| compound | space group | case | functional | remark | top optical phonon [cm-1] |
|---|---|---|---|---|---|
| Li2LaAgI6 | P-3m1 | - | HSE06 | without LO-TO splitting | 309 |
| NbIrIn | P-62m, No. 189 | - | PET-OMat-S (machine-learned potential) | without LO-TO splitting | 216 |
| Al4InNPAs3 | Cm, No. 8 | using the Al4GaNPAs3 cell parameters | r²SCAN | without LO-TO splitting | 733 |
| A15 V3Ir | Pm-3n | - | r²SCAN | without LO-TO splitting | 345 |
| LuWF6 | Fm-3m, No. 225 | - | SevenNet-0 (machine-learned potential) | without LO-TO splitting | 631 |
| Nb2VMn | Fm-3m, No. 225 | - | MACE-MPA-0 (machine-learned potential) | without LO-TO splitting | 216 |
| lithium tetraselenophosphate | P-43m, No. 215 | - | PET-OMAD-S (machine-learned potential) | without LO-TO splitting | 454 |
| Mg2CdZnO4 | R3m, No. 160 | - | MACE-MPA-0 (machine-learned potential) | without LO-TO splitting | 542 |
| MoPd4 | R-3m, No. 166 | biaxial ε_∥ = +0.75%, (0001) plane | PBEsol | without LO-TO splitting | 246 |
| ZrTaSi | P4/nmm, No. 129 | - | PET-OMAD-S (machine-learned potential) | without LO-TO splitting | 346 |
| MoGa2Al | I4/mmm, No. 139 | - | PET-OMat-S (machine-learned potential) | without LO-TO splitting | 278 |
| Sn2Pb2CGe3 | Pmm2 | - | PBEsol | without LO-TO splitting | 391 |